Calculated properties

1. rock salt ZnO with Se on 2.08% of the anion sites, Zn48O47Se supercell, zero stress: HSE06 on r2SCAN+rVV10 geometries (remark: not checked against measurements) E_VBM − E_VBM(wurtzite), aligned at the anions 0.06 eV, CBO with respect to the wurtzite phase (anion-aligned, positive if higher than in wurtzite) 0.22 eV
2. sphalerite-structure AlN:(In,Y) with 4.17 at.% In and 4.17 at.% Y relative to all cations, cell and ions relaxed to zero stress, single Al44In2Y2N48 SQS cell: HSE06 on r2SCAN+rVV10 geometries (remark: not checked against measurements) E_VBM − E_VBM(wurtzite), aligned at the anions 0.01 eV, CBO with respect to the wurtzite phase (anion-aligned, positive if higher than in wurtzite) -0.65 eV
3. zinc blende GaN with Be on 4.17% of the cation sites and Ti on 4.17% of the cation sites, stress-free, one quasi-random Ga44Be2Ti2N48 cell: HSE06 on r2SCAN+rVV10 geometries (remark: not checked against measurements) E_VBM − E_VBM(wurtzite), aligned at the anions 0.01 eV, CBO with respect to the wurtzite phase (anion-aligned, positive if higher than in wurtzite) -0.21 eV
4. sphalerite-structure GaN:(Mg,Ge) with 25 at.% Mg and 25 at.% Ge relative to all cations, cell and ions relaxed to zero stress, single Ga24Mg12Ge12N48 SQS cell: HSE06 on r2SCAN+rVV10 geometries (remark: not checked against measurements) E_VBM − E_VBM(wurtzite), aligned at the anions -0.07 eV, CBO with respect to the wurtzite phase (anion-aligned, positive if higher than in wurtzite) -0.06 eV
5. rs-AlN with 8.33 cation% Be and 8.33 cation% Hf, cell and ions relaxed to zero stress, single Al40Be4Hf4N48 SQS cell: HSE06 on r2SCAN+rVV10 geometries (remark: not checked against measurements) E_VBM − E_VBM(wurtzite), aligned at the anions 0.60 eV, CBO with respect to the wurtzite phase (anion-aligned, positive if higher than in wurtzite) 0.08 eV